formula  space group  method  cell volume per atom [Å³/atom]
BaCa2S3  P-3m1  PET-OMat-S (machine-learned potential)  26.6
K2PdBr3Cl  Amm2  DFT-PBEsol  31.8